{"formula": "bare amorphous Al2O3", "case": "surface Al atom (bonded to 3 O, and to C of the adsorbate; 0.2 Å below the adsorbate-free surface's top heavy atom) beside reacted AlMe2Cl (split into C2H6Al (on Al and O) and Cl (on Al)), coverage 0.90 per nm²", "xc": "HSE06 ΔSCF on r2SCAN+rVV10 geometries", "remark": "its lab check passed, but had no case like this; one small patch, and a learned potential made the glass; other products may be lower", "Al 2p3/2 core-level shift with respect to the substrate line [eV]": 0.34}
{"formula": "Si(100)-(2×1) with two Cl atoms per dimer, one at each end", "case": "Al atom (bonded to 3 Cl, and to Cl of the surface) of intact adsorbed AlCl3, θ = 0.85 nm⁻²", "xc": "PBEsol ΔSCF on r2SCAN+rVV10 geometries", "remark": "not checked against measurements", "aluminum 2p3/2 core-electron binding energy shift (ΔCEBE) from Al bonded to 3 Cl in gaseous AlCl3 [eV]": -2.31}